Calculated properties

HSE06 with spin–orbit coupling gives electrons in MgTi4(PO4)6 in R-3 (remark: The electrons are so heavy that they may hop rather than move in bands, which the calculation assumes) a Seebeck coefficient (1e+18 cm⁻³ doping, 600 K) of -824 μV K⁻¹, a Seebeck coefficient (1e+19 cm⁻³ doping, 600 K) of -626 μV K⁻¹, a Seebeck coefficient (1e+20 cm⁻³ doping, 600 K) of -427 μV K⁻¹ and a Seebeck coefficient (1e+21 cm⁻³ doping, 600 K) of -230 μV K⁻¹. HSE06 with spin–orbit coupling gives holes in ordered Ba0.5Sr0.5ZrO3 in Cmmm a Seebeck coefficient (1e+18 cm⁻³ doping, 600 K) of 784 μV K⁻¹, a Seebeck coefficient (1e+19 cm⁻³ doping, 600 K) of 586 μV K⁻¹, a Seebeck coefficient (1e+20 cm⁻³ doping, 600 K) of 390 μV K⁻¹ and a Seebeck coefficient (1e+21 cm⁻³ doping, 600 K) of 208 μV K⁻¹. r²SCAN with spin–orbit coupling predicts that holes in Mo2SeS3 in P-6m2 (remark: The undoped crystal's own electrons and holes change the coefficient by 10 μV/K or more up to 10¹⁹ per cm³ at 900 K, and the second set's often at heavier doping and lower temperature too. Those values hang on the gap, and on giving electrons and holes the same relaxation time. r2SCAN usually makes a gap too narrow) has a Seebeck coefficient (1e+18 cm⁻³ doping, 600 K) of 602 μV K⁻¹, a Seebeck coefficient (1e+19 cm⁻³ doping, 600 K) of 408 μV K⁻¹, a Seebeck coefficient (1e+20 cm⁻³ doping, 600 K) of 217 μV K⁻¹ and a Seebeck coefficient (1e+21 cm⁻³ doping, 600 K) of 78 μV K⁻¹. r²SCAN with spin–orbit coupling predicts that electrons in InMoO4F in C2/m has a Seebeck coefficient (1e+18 cm⁻³ doping, 600 K) of -752 μV K⁻¹, a Seebeck coefficient (1e+19 cm⁻³ doping, 600 K) of -554 μV K⁻¹, a Seebeck coefficient (1e+20 cm⁻³ doping, 600 K) of -355 μV K⁻¹ and a Seebeck coefficient (1e+21 cm⁻³ doping, 600 K) of -158 μV K⁻¹.